crystal  symmetry  functional  result
HfMoAs  P6̄2m  PBEsol + SOC  EPC constant λ 0.29; Σλ_ν/λ for the three lowest phonon branches (ν = 1–3) 17 %; T_c 0.00 K; T_c (anisotropic) 0.00 K; electronic specific heat coefficient γ including electron-phonon enhancement 3.6 mJ/(K² mol of formula units); density of states at the Fermi level for both spins 0.39 per eV per atom
SmNiGe₃  Cmmm  r2SCAN meta-GGA  EPC constant λ 0.43; Σλ_ν/λ for the three lowest phonon branches (ν = 1–3) 17 %; T_c (superconducting, no 4f moments) 0.39 K; SC transition temperature including gap anisotropy in the absence of 4f moments 0.65 K; superconducting transition temperature from the McMillan equation without 4f moments 0.44 K; T_c (Allen-Dynes, no 4f moments) 0.45 K
CaBi  P6₃/mmc  r2SCAN meta-GGA  EPC constant λ 0.40; Σλ_ν/λ for the three lowest phonon branches (ν = 1–3) 52 %; T_c 0.14 K; T_c (anisotropic) 1.2 K; Tc (McMillan) 0.18 K; Allen–Dynes T_c 0.18 K
Li₂PtIn  F4̄3m  r2SCAN meta-GGA  EPC constant λ 0.41; Σλ_ν/λ for the three lowest phonon branches (ν = 1–3) 61 %; T_c 0.20 K; T_c (anisotropic) 0.22 K; Tc (McMillan) 0.26 K; Allen–Dynes T_c 0.27 K
YTiNi  P4/nmm  r2SCAN meta-GGA  EPC constant λ 0.49; Σλ_ν/λ for the three lowest phonon branches (ν = 1–3) 36 %; T_c 0.98 K; T_c (anisotropic) 1.1 K; Tc (McMillan) 1.1 K; Allen–Dynes T_c 1.2 K
Ba₂Ga₇Sn  P4̄m2  PBEsol + SOC  EPC constant λ 0.40; Σλ_ν/λ for the three lowest phonon branches (ν = 1–3) 18 %; T_c 0.22 K; T_c (anisotropic) 0.22 K; Tc (McMillan) 0.26 K; Allen–Dynes T_c 0.26 K
Ba₂Sb  I4/mmm  r2SCAN meta-GGA  EPC constant λ 0.37; Σλ_ν/λ for the three lowest phonon branches (ν = 1–3) 42 %; T_c 0.00 K; T_c (anisotropic) 0.21 K; electronic specific heat coefficient γ including electron-phonon enhancement 4.2 mJ/(K² mol of formula units); density of states at the Fermi level for both spins 0.43 per eV per atom
ZrPtGa  P6̄2c  PBEsol + SOC  EPC constant λ 0.36; Σλ_ν/λ for the three lowest phonon branches (ν = 1–3) 17 %; T_c 0.00 K; T_c (anisotropic) 0.11 K; electronic specific heat coefficient γ including electron-phonon enhancement 3.2 mJ/(K² mol of formula units); density of states at the Fermi level for both spins 0.33 per eV per atom
LuGa₂  Imma  r2SCAN meta-GGA  EPC constant λ 0.43; Σλ_ν/λ for the three lowest phonon branches (ν = 1–3) 20 %; T_c 0.45 K; T_c (anisotropic) 0.55 K; Tc (McMillan) 0.52 K; Allen–Dynes T_c 0.53 K
Ba₃BiO  Pm3̄m  r2SCAN meta-GGA  EPC constant λ 0.40; Σλ_ν/λ for the three lowest phonon branches (ν = 1–3) 16 %; T_c 0.19 K; T_c (anisotropic) 0.21 K; Tc (McMillan) 0.22 K; Allen–Dynes T_c 0.22 K
MgRh₄Zn₂Si  P4/mmm  r2SCAN meta-GGA  EPC constant λ 0.13; Σλ_ν/λ for the three lowest phonon branches (ν = 1–3) 27 %; T_c 0.00 K; T_c (anisotropic) 0.00 K; electronic specific heat coefficient γ including electron-phonon enhancement 5.9 mJ/(K² mol of formula units); density of states at the Fermi level for both spins 0.28 per eV per atom
Ru₂Al₃  I4/mmm  r2SCAN meta-GGA  EPC constant λ 0.17; Σλ_ν/λ for the three lowest phonon branches (ν = 1–3) 43 %; T_c 0.00 K; T_c (anisotropic) 0.00 K; electronic specific heat coefficient γ including electron-phonon enhancement 3.2 mJ/(K² mol of formula units); density of states at the Fermi level for both spins 0.23 per eV per atom